First-principles data

compound  space group  functional  result
Cr<sub>9</sub>In<sub>7</sub>S<sub>24</sub>  Cm  r2SCAN meta-GGA  occupation n_5s per In atom 0.9; occupied In 5s band center relative to the valence band maximum -6.72 eV; occupation n_5p per In atom 1.5; occupation n_3d per Cr atom 4.7; occupied Cr 3d band center relative to the valence band maximum -2.24 eV; occupation n_3p per S atom 4.7
Ag<sub>2</sub>Eu<sub>3</sub>In<sub>9</sub>  Immm  r2SCAN meta-GGA  occupation n_5s per In atom 1.0; In 5s-band center vs. E<sub>F</sub> (occupied states) -6.00 eV; occupation n_5p per In atom 2.1; In 5p-band center vs. E<sub>F</sub> (occupied states) -2.94 eV
PrZn<sub>3</sub>  Pnma  r2SCAN meta-GGA  occupation n_5d per Pr atom 3.1; Pr 5d-band center vs. E<sub>F</sub> (occupied states) -1.85 eV; occupation n_3d per Zn atom 10; Zn 3d-band center vs. E<sub>F</sub> (occupied states) -7.24 eV
InNbRh  P6<sub>3</sub>/mmc  r2SCAN meta-GGA  occupation n_5p per In atom 2.2; In 5p-band center vs. E<sub>F</sub> (occupied states) -3.40 eV
AgAlAu<sub>2</sub>  Imm2  r2SCAN meta-GGA  occupation n_5d per Au atom 9.7; Au 5d-band center vs. E<sub>F</sub> (occupied states) -5.09 eV; occupation n_4d per Ag atom 9.8; Ag 4d-band center vs. E<sub>F</sub> (occupied states) -5.20 eV; occupation n_3p per Al atom 2.5; Al 3p-band center vs. E<sub>F</sub> (occupied states) -4.32 eV
Sc6ZrIn5  Immm  r2SCAN meta-GGA  occupation n_5p per In atom 2.5; In 5p-band center vs. E<sub>F</sub> (occupied states) -2.33 eV
AsGe<sub>3</sub>Sc<sub>8</sub>Te<sub>4</sub>  R-3m  r2SCAN meta-GGA  occupation n_5p per Te atom 4.7; Te 5p-band center vs. E<sub>F</sub> (occupied states) -3.79 eV
Ag<sub>2</sub>BaGeS<sub>2</sub>Se<sub>2</sub>  C2  r2SCAN+rVV10  occupation n_4d per Ag atom 9.8; occupied Ag 4d band center relative to the valence band maximum -4.30 eV; occupation n_5p per Ba atom 6.0; occupied Ba 5p band center relative to the valence band maximum -13.60 eV; occupation n_4s per Ge atom 1.2; occupied Ge 4s band center relative to the valence band maximum -11.07 eV